Computed values

Ti2CN (R-3m), [1-100] axis strained uniaxially by +4.5% by revTPSS -> DOS near E_F (about ±0.2 eV) 0.338 states/eV per atom, average Fermi velocity 5.885 10⁵ m/s
AlZnPdLu (F-43m) by DFT-PBE -> DOS near E_F (about ±0.2 eV) 0.411 states/eV per atom, average Fermi velocity 6.365 10⁵ m/s, isotropic shear modulus μ (Hill approximation) 22.99 GPa, VRH Young's modulus 64.04 GPa, elastic modulus C11 120.9 GPa, elastic modulus C12 89.14 GPa